At the r2SCAN level, orthorhombic Sr2Sn (space group Pnma, No. 62) shows a shear modulus of 16 GPa and a Young's modulus of 40 GPa.
According to r2SCAN, hexagonal ZrPtCd (space group P6_3/mmc, No. 194) has a lowest antisite pair formation energy of 1.38 eV.
At the r2SCAN level, trigonal Ni15Si24Bi (space group P3m1, No. 156) shows a volume of 13 Å³ per atom.
At the r2SCAN+rVV10 level, tetragonal MgHgZn2S4 (space group I-42m, No. 121) shows a shear modulus of 24 GPa and a Young's modulus of 65 GPa.
At the PBEsol level, CaNiIn2 (space group Cmcm) shows a volume of 21 Å³ per atom.
According to r2SCAN, tetragonal Cu2CdSiS4 (space group I-42m, No. 121) has a formation energy from the elements of -0.6 eV atom⁻¹.
At the r2SCAN level, a dilute Nb solute in HfZrC2 (space group P4/mmm) shows a solution enthalpy ΔH_sol of niobium of -1.61 eV, an enthalpy of solution of Nb at saturation of -0.14 eV and a Nb solute misfit volume ΔV of -4.2 Å3.
According to r2SCAN, hexagonal Nb5Ge3C (space group P6_3/mcm, No. 193) has a calculated VBM–CBM gap of 0.0 eV.
At the r2SCAN+U level, VO2(M1) (space group P21/c) shows a surface oxygen vacancy formation energy of 3.15 eV.
According to r2SCAN+rVV10, the (10-11) surface of Cs4SrSn3Se9 (space group R3) has an E_surf of 0.4 J/m^2.
According to r2SCAN+U, the (100) surface of MnSc2O4 (space group Fd-3m) (remark: may be polar) has an E_surf of 1.7 J/m^2.
At the r2SCAN+rVV10, with faces that a learned potential relaxed and DFT didn't level, TlAs (space group P63mc) shows a 5 nm particle formation energy from slabs optimized with a machine learning potential rather than DFT of 0.218 eV atom⁻¹.
According to r2SCAN, hexagonal Mn3Fe2Ge3 (space group P6_3/mcm, No. 193) has a shear modulus of 49 GPa and a Young's modulus of 128 GPa.
According to r2SCAN, Ti5In3 (space group P4/mmm) has a formation energy from the elements of -0.2 eV atom⁻¹.
At the r2SCAN+rVV10 level, tetragonal Sn3Te (space group P4/mmm, No. 123) shows a volume of 29 Å³ per atom.
At the r2SCAN level, cubic Ni2BeSi (space group Fm-3m, No. 225) shows a shear modulus of 80 GPa and a Young's modulus of 215 GPa.